Calculated properties

r2SCAN predicts that wurtzite ZnO with Sc on 8.33% of the cation sites and compensating vacancies on 4.17% of the cation sites (stress-free, one quasi-random Zn42Sc4O48 cell, uniform polarization reversal through the layered hexagonal structure) has a switched charge density along c divided by two (Ps) of 76.0 μC/cm². r2SCAN gives wurtzite-structure AlN containing 12.5 at.% boron and 12.5 at.% gadolinium relative to total cations (σ = 0, Al36B6Gd6N48 SQS (one configuration), homogeneous P reversal, wurtzite → h-BN-like → inverted wurtzite) a switched charge density along c divided by two (Ps) of 130.5 μC/cm². r²SCAN+rVV10 gives wurtzite-structure AlN containing 8.33 at.% gallium and 8.33 at.% gadolinium relative to total cations (σ = 0, Al40Ga4Gd4N48 SQS (one configuration), homogeneous P reversal, wurtzite → h-BN-like → inverted wurtzite) a switched charge density along c divided by two (Ps) of 128.4 μC/cm², a mean anion displacement relative to the cations of 1.191 Å and a path-averaged effective charge of an anion of -2.97 e. r²SCAN+rVV10 predicts that wurtzite ZnO with Y on 4.17% of the cation sites and compensating vacancies on 2.08% of the cation sites (stress-free, one quasi-random Zn45Y2O48 cell, uniform polarization reversal through the layered hexagonal structure) (remark: includes an atom's hop to another site) has a switched charge density along c divided by two (Ps) of 85.4 μC/cm², a mean anion displacement relative to the cations of 1.256 Å and a path-averaged effective charge of an anion of -2.00 e.